Computed values

Q: What does HSE06 give for the (110) face of tetragonal MnNiN2 (space group I-42d, #122) (9.0 Å film) (remark: doubtful: it includes the strain energy of another functional's geometry)?
A: The γ_surf is 1.12 J m-2.

Task: estimate the r²SCAN result for In substituting for Ta (In(Ta)) in CuAl2-type Ta2Ni (1 in 16).
Answer: density of states N(E) averaged over approximately E_F ± 0.4 eV 0.830 states/eV per atom

Task: estimate the SevenNet-0 (machine-learned potential) result for a neutral vacant Ag site (Va(Ag)) (site 5 of 5) in tetragonal Ag14InSn (space group P4/mmm, #123) (32-atom cell, from the pure elements).
Answer: formation energy E_f 0.49 eV

Task: estimate the r²SCAN result for a neutral vacant Ba site (Va(Ba)) in tetragonal BaPt2P (space group I4_1/amd, #141) (32-atom cell, from the pure elements).
Answer: formation energy E_f 4.58 eV

Task: estimate the HSE06 result for Sb substituting for Se (Sb(Se)) in monoclinic NaAlSe2 (space group C2/c, #15) (1 in 16).
Answer: theoretical largest gap near E_F 1.628 eV, theoretical gap between the highest occupied and lowest unoccupied levels 1.113 eV, net spin magnetic moment per cell 1 Bohr magnetons and largest single-site spin moment (m_max) 0.475 Bohr magnetons

Task: estimate the PBEsol result for RhPtO2 (space group R-3m).
Answer: density of states N(E) averaged over approximately E_F ± 0.4 eV 0.187 states/eV per atom

Q: What does LDA give for a neutral Mg-on-Au antisite in BaMgAu2Ga (space group I-4m2) (25-atom cell, from the pure elements) (remark: doubtful: it includes the strain energy of another functional's geometry)?
A: The formation energy E_f is 1.16 eV.

Q: What does r²SCAN give for tetragonal MoPt3 (space group I4/mmm, #139)?
A: The a is 3.883 Å, the length of lattice vector c is 8.067 Å, the density ρ is 18.60 g/cm^3, the mean nearest-neighbour (NN) spacing is 2.746 Å and the shortest interatomic distance d_min is 2.746 Å.

Task: estimate the MACE-MPA-0 (machine-learned potential) result for the (010) face of monoclinic NiCu2Sn4 (space group C2/m, #12) (10.3 Å film).
Answer: γ_surf 0.71 J m-2

Task: estimate the HSE06 result for the (110) surface of Co4Ga3Al (space group P4/mmm) (6.0 Å film) (remark: doubtful: it includes the strain energy of another functional's geometry).
Answer: γ_surf 1.98 J m-2

Q: What does HISS give for tetragonal Y2PdAg (space group P4/mmm, #123)?
A: The density of states N(E) averaged over approximately E_F ± 0.2 eV is 0.613 states/eV per atom and the average Fermi velocity is 6.221 10⁵ m/s.

Task: estimate the LDA result for the (11-20) face of trigonal InSnSb (space group P3m1, #156) (6.4 Å film).
Answer: theoretical VBM–CBM gap 0.00 eV

Q: What does PBEsol give for the (010) face of monoclinic Ga2AlAs3 (space group Cc, #9) (10.4 Å film)?
A: The CBM depth below vacuum is 3.89 eV.

Q: What does r²SCAN+rVV10 give for the (100) surface of Cd4SnSe5 (space group I4/mmm) (8.0 Å film)?
A: The valence band maximum below the vacuum level is 5.47 eV.

Task: estimate the DD-RSH-CAM result for Mn substituting for Ti (Mn(Ti)) in macedonite (lead titanate) (1 in 8).
Answer: theoretical largest gap near E_F 2.381 eV, theoretical gap between the highest occupied and lowest unoccupied levels 2.381 eV, net spin magnetic moment per cell 3 Bohr magnetons and largest single-site spin moment (m_max) 2.981 Bohr magnetons

Task: estimate the r²SCAN result for the (0001) face of hexagonal Mn (manganese) (space group P6_3/mmc, #194) (4.0 Å film).
Answer: γ_surf 2.89 J m-2